Calculated properties

formula; case; theory; remark; spacing between the facing atomic planes of layers 7 and 8 (from the bottom) [Å]
8-monolayer-thick WS2 film with AbA BcB CaC AbA BcB CaC AbA BcB stacking order; stacking sequence read from the bottom up, capital letters denote anions; rev-vdW-DF2; not checked against measurements; 3.051
an 8-layer stack of BN in Ab Bc Ca Ab Bc Ca Ab Bc stacking; sites lettered from the bottom, anions in capitals; r2SCAN+rVV10; -; 3.277